Computed values

| Formula | Space group | System | Theory | Remark | Result |
|---|---|---|---|---|---|
| layered hexagonal MgMoN2 | - | +2% uniaxial strain along [0001], other dimensions held | DD-r2SCANH | - | calculated band gap 1.41 eV |
| Pb2SO | Pmc2_1 | - | HSE06 | - | calculated band gap 1.34 eV |
| LuSeCl | F-43m | - | PBEsol+SOC | - | average electron effective mass 0.47 m0 |
| WSi2C3 | Imm2 | +0.75% uniaxial strain along [001] | PBEsol | without LO-TO splitting | maximum zone-center phonon frequency (no LO-TO splitting) 754 1/cm |
| ScAu4Al | F-43m | - | HSE06 | - | formation energy from the elements -0.26 eV/atom |
| InMnGaF6 | P312 | +1.5% biaxial strain in the (0001) plane | PBEsol+U | - | maximum local spin moment 4.687 μ_B |
| Sr4SnPbO8 | C2/m | - | r2SCAN | - | average electron effective mass 0.52 m0 |
| Cd2ICl3 | Cm | - | GW (G₀W₀@PBEsol) | - | calculated min. direct gap 3.823 eV |
| InSbSSe2 | P3m1 | - | rVV10 | without LO-TO splitting | maximum zone-center phonon frequency (no LO-TO splitting) 207 1/cm |
| In2BiSbS2 | Cm | - | rVV10 | - | formation energy from the elements -0.37 eV/atom |
| Na3AlGa2O6 | C2/m | - | r2SCAN | without LO-TO splitting | maximum zone-center phonon frequency (no LO-TO splitting) 598 1/cm |
| CdHg2S2Se | C2 | - | PBEsol | - | formation energy from the elements -0.31 eV/atom |
| AlIn2N3 | Imm2 | - | PET-MAD-S 1.6+D3(BJ) (machine-learned potential) | - | mean atomic volume 13.5 Å^3/atom |
| GaAlSeS | P3m1 | -2% biaxial strain in the (0001) plane | rev-vdW-DF2 | - | E(ε) − E(0) 7.465 meV/atom; avg. in-plane stress (+ = tension) -2.530 GPa |
| TiW2O8 | P-3m1 | on the lattice of HfW2O8 | HSE06+D3 | - | calculated band gap 3.85 eV |
| ordered GaBr0.5Cl0.5 | Amm2 | - | HSE06+D3(BJ) | doubtful: it relaxed to a cell whose proportions differ from the given one's by over 8% | calculated band gap 1.32 eV |